Computed values

We ran r²SCAN+U shifted to the HSE06 gap on the lead iron plutonium oxide PbFePuO5 in #15 and found that its computed blueshift of the absorption onset from the bandgap is 0.11 eV, its optical absorption edge at 10 μm⁻¹ (direct transitions only) is 3.43 eV, its α_direct at λ = 589 nm is 0.00 per μm and its theoretical maximum power conversion efficiency of a 0.5 μm thick solar cell from direct absorption is 6.6 %.
We ran r²SCAN shifted to the HSE06 gap on the lithium actinium hafnium nitride LiAcHf2N4 in #63 and found that its computed blueshift of the absorption onset from the bandgap is 0.73 eV, its optical absorption edge at 10 μm⁻¹ (direct transitions only) is 2.75 eV, its α_direct at λ = 589 nm is 3.7 per μm and its theoretical maximum power conversion efficiency of a 0.5 μm thick solar cell from direct absorption is 13.8 %.
We ran r²SCAN+rVV10 shifted to the HSE06 gap on Cs4KCuO2S in #123 and found that its computed blueshift of the absorption onset from the bandgap is 0.63 eV, its optical absorption edge at 10 μm⁻¹ (direct transitions only) is 3.86 eV, its α_direct at λ = 589 nm is 0.00 per μm and its theoretical maximum power conversion efficiency of a 0.5 μm thick solar cell from direct absorption is 2.9 %.
When Ba3ScU2O9 in Cm is calculated with r²SCAN+U shifted to the HSE06 gap, the computed blueshift of the absorption onset from the bandgap is 0.13 eV, the optical absorption edge at 10 μm⁻¹ (direct transitions only) is 2.96 eV, the α_direct at λ = 589 nm is 0.00 per μm and the theoretical maximum power conversion efficiency of a 0.5 μm thick solar cell from direct absorption is 15.6 %.
We ran r²SCAN+rVV10 shifted to the HSE06 gap on the strontium praseodymium uranium phosphide Sr3Pr2UP6 in #12 (remark: 4f levels left out) and found that its computed blueshift of the absorption onset from the bandgap is 0.08 eV, its optical absorption edge at 10 μm⁻¹ (direct transitions only) is 1.61 eV, its α_direct at λ = 589 nm is 31 per μm and its theoretical maximum power conversion efficiency of a 0.5 μm thick solar cell from direct absorption is 30.1 %.
When CsYZnTe2Se in Cmcm is calculated with r²SCAN+rVV10 shifted to the HSE06 gap, the computed blueshift of the absorption onset from the bandgap is 0.16 eV, the optical absorption edge at 10 μm⁻¹ (direct transitions only) is 2.92 eV, the α_direct at λ = 589 nm is 0.00 per μm and the theoretical maximum power conversion efficiency of a 0.5 μm thick solar cell from direct absorption is 16.2 %.
When TlOBr in #59 is calculated with r²SCAN+rVV10 shifted to the HSE06 gap, the computed blueshift of the absorption onset from the bandgap is 0.31 eV, the optical absorption edge at 10 μm⁻¹ (direct transitions only) is 2.70 eV, the α_direct at λ = 589 nm is 2.1 per μm and the theoretical maximum power conversion efficiency of a 0.5 μm thick solar cell from direct absorption is 20.0 %.
When the rubidium cerium neptunium nitride Rb2CeNpN4 in #10 is calculated with r²SCAN shifted to the HSE06 gap, the computed blueshift of the absorption onset from the bandgap is 0.27 eV, the optical absorption edge at 10 μm⁻¹ (direct transitions only) is 2.99 eV, the α_direct at λ = 589 nm is 0.00 per μm and the theoretical maximum power conversion efficiency of a 0.5 μm thick solar cell from direct absorption is 11.5 %.
When the cesium terbium hafnium telluride Cs2Tb2HfTe6 in #12 is calculated with r²SCAN+rVV10 shifted to the HSE06 gap (remark: 4f levels left out), the computed blueshift of the absorption onset from the bandgap is 0.75 eV, the optical absorption edge at 10 μm⁻¹ (direct transitions only) is 2.33 eV, the α_direct at λ = 589 nm is 0.27 per μm and the theoretical maximum power conversion efficiency of a 0.5 μm thick solar cell from direct absorption is 11.7 %.
When the thallium neptunium titanium oxide TlNpTiO6 in #149 is calculated with r²SCAN shifted to the HSE06 gap, the computed blueshift of the absorption onset from the bandgap is 0.06 eV, the optical absorption edge at 10 μm⁻¹ (direct transitions only) is 3.08 eV, the α_direct at λ = 589 nm is 0.00 per μm and the theoretical maximum power conversion efficiency of a 0.5 μm thick solar cell from direct absorption is 13.5 %.
We ran r²SCAN+U shifted to the HSE06 gap on the magnesium cobalt aluminum oxide Mg14CoAlO16 in #47 and found that its computed blueshift of the absorption onset from the bandgap is 3.13 eV, its optical absorption edge at 10 μm⁻¹ (direct transitions only) is 6.19 eV, its α_direct at λ = 589 nm is 0.00 per μm and its theoretical maximum power conversion efficiency of a 0.5 μm thick solar cell from direct absorption is 0.3 %.
We ran r²SCAN+rVV10 shifted to the HSE06 gap on C14H12Br2N8O4Pd in P-1 and found that its computed blueshift of the absorption onset from the bandgap is 0.07 eV, its optical absorption edge at 10 μm⁻¹ (direct transitions only) is 3.84 eV, its α_direct at λ = 589 nm is 0.00 per μm and its theoretical maximum power conversion efficiency of a 0.5 μm thick solar cell from direct absorption is 5.1 %.
We ran r²SCAN+U shifted to the HSE06 gap on NaSr3MoO6 in C2/c and found that its computed blueshift of the absorption onset from the bandgap is 0.36 eV, its optical absorption edge at 10 μm⁻¹ (direct transitions only) is 3.84 eV, its α_direct at λ = 589 nm is 4.2 per μm and its theoretical maximum power conversion efficiency of a 0.5 μm thick solar cell from direct absorption is 11.7 %.
When CsRb5ZnFeO5 in #8 is calculated with r²SCAN+U shifted to the HSE06 gap, the computed blueshift of the absorption onset from the bandgap is 0.21 eV, the optical absorption edge at 10 μm⁻¹ (direct transitions only) is 3.75 eV, the α_direct at λ = 589 nm is 0.00 per μm and the theoretical maximum power conversion efficiency of a 0.5 μm thick solar cell from direct absorption is 9.0 %.
When Ca8As5Cl in #82 is calculated with r²SCAN+rVV10 shifted to the HSE06 gap, the computed blueshift of the absorption onset from the bandgap is 0.27 eV, the optical absorption edge at 10 μm⁻¹ (direct transitions only) is 2.53 eV, the α_direct at λ = 589 nm is 0.13 per μm and the theoretical maximum power conversion efficiency of a 0.5 μm thick solar cell from direct absorption is 15.4 %.
When the cesium neptunium oxide CsNpO4 in #123 is calculated with r²SCAN shifted to the HSE06 gap + spin-orbit coupling, the computed blueshift of the absorption onset from the bandgap is 0.50 eV, the optical absorption edge at 10 μm⁻¹ (direct transitions only) is 2.79 eV, the α_direct at λ = 589 nm is 0.00 per μm and the theoretical maximum power conversion efficiency of a 0.5 μm thick solar cell from direct absorption is 11.4 %.
We ran r²SCAN+rVV10 shifted to the HSE06 gap on C15H15NO2 in #2 and found that its computed blueshift of the absorption onset from the bandgap is 0.07 eV, its optical absorption edge at 10 μm⁻¹ (direct transitions only) is 2.58 eV, its α_direct at λ = 589 nm is 0.00 per μm and its theoretical maximum power conversion efficiency of a 0.5 μm thick solar cell from direct absorption is 13.7 %.
We ran r²SCAN+rVV10 shifted to the HSE06 gap on CoC34O4 in #166 and found that its computed blueshift of the absorption onset from the bandgap is 0.18 eV, its optical absorption edge at 10 μm⁻¹ (direct transitions only) is 3.07 eV, its α_direct at λ = 589 nm is 3.8 per μm and its theoretical maximum power conversion efficiency of a 0.5 μm thick solar cell from direct absorption is 19.6 %.
We ran r²SCAN shifted to the HSE06 gap + spin-orbit coupling on Pb3Se2I2 in #12 and found that its computed blueshift of the absorption onset from the bandgap is 0.06 eV, its optical absorption edge at 10 μm⁻¹ (direct transitions only) is 1.89 eV, its α_direct at λ = 589 nm is 18 per μm and its theoretical maximum power conversion efficiency of a 0.5 μm thick solar cell from direct absorption is 30.6 %.
We ran r²SCAN+U shifted to the HSE06 gap on brannerite UTi2O6 and found that its computed blueshift of the absorption onset from the bandgap is 0.33 eV, its optical absorption edge at 10 μm⁻¹ (direct transitions only) is 5.10 eV, its α_direct at λ = 589 nm is 0.00 per μm and its theoretical maximum power conversion efficiency of a 0.5 μm thick solar cell from direct absorption is 9.7 %.
When YHPo in #187 is calculated with r²SCAN shifted to the HSE06 gap + spin-orbit coupling, the computed blueshift of the absorption onset from the bandgap is 0.21 eV, the optical absorption edge at 10 μm⁻¹ (direct transitions only) is 2.37 eV, the α_direct at λ = 589 nm is 6.3 per μm and the theoretical maximum power conversion efficiency of a 0.5 μm thick solar cell from direct absorption is 24.4 %.
When CoV3(PO4)6 in #1 is calculated with r²SCAN+U shifted to the HSE06 gap, the computed blueshift of the absorption onset from the bandgap is 0.02 eV, the optical absorption edge at 10 μm⁻¹ (direct transitions only) is 2.69 eV, the α_direct at λ = 589 nm is 0.00 per μm and the theoretical maximum power conversion efficiency of a 0.5 μm thick solar cell from direct absorption is 11.3 %.
When the magnesium scandium tantalum nitride Mg2ScTaN4 in #10 is calculated with r²SCAN shifted to the HSE06 gap, the computed blueshift of the absorption onset from the bandgap is 1.08 eV, the optical absorption edge at 10 μm⁻¹ (direct transitions only) is 3.08 eV, the α_direct at λ = 589 nm is 0.67 per μm and the theoretical maximum power conversion efficiency of a 0.5 μm thick solar cell from direct absorption is 14.9 %.
We ran r²SCAN shifted to the HSE06 gap on BiOsSe in P21/c and found that its computed blueshift of the absorption onset from the bandgap is 0.24 eV, its optical absorption edge at 10 μm⁻¹ (direct transitions only) is 1.52 eV, its α_direct at λ = 589 nm is 25 per μm and its theoretical maximum power conversion efficiency of a 0.5 μm thick solar cell from direct absorption is 25.8 %.